DFT results

cubic Na<sub>3</sub>Sb, +1% uniaxial deformation along [001]
functional: GGA-PBEsol
strain-induced change in total energy: 0.004 meV per atom
uniaxial stress σ (positive in tension): 0.088 GPa

ceria (CeO<sub>2</sub>) (space group No. 225), (001) in-plane biaxial strain of -0.8%
functional: r²SCAN
strain-induced change in total energy: 2.605 meV per atom
avg. in-plane stress (+ = tension): -3.328 GPa

CaIn<sub>2</sub>PbBr<sub>6</sub> (space group No. 146), -1.5% uniaxial deformation along [0001]
functional: GGA-PBEsol
strain-induced change in total energy: 0.209 meV per atom
uniaxial stress σ (positive in tension): -0.125 GPa

RbAuC<sub>2</sub> (space group No. 123), uniaxial strain ∥ [001]: -4.5%, transverse dimensions constant
functional: vdW-DF-cx
strain-induced change in total energy: 75.68 meV per atom
uniaxial stress σ (positive in tension): -22.70 GPa

RbBrF2 (space group P63/mmc), +0.75% shear strain between [0001] and [1-100]
functional: vdW-DF3-opt2
strain-induced change in total energy: -0.010 meV per atom
shearing stress (τ): -0.017 GPa

InVO<sub>4</sub> (space group No. 63), -1.6% uniaxial deformation along [100]
functional: LDA
strain-induced change in total energy: 1.530 meV per atom
uniaxial stress σ (positive in tension): -2.286 GPa

cubic CdTe, uniaxial strain ∥ [110]: +1.6%, transverse dimensions constant
functional: GGA-PBEsol
strain-induced change in total energy: 1.431 meV per atom
uniaxial stress σ (positive in tension): 1.001 GPa

w-AlN, (11-20) in-plane biaxial strain of -1.5%
functional: LDA
strain-induced change in total energy: 6.334 meV per atom
avg. in-plane stress (+ = tension): -6.093 GPa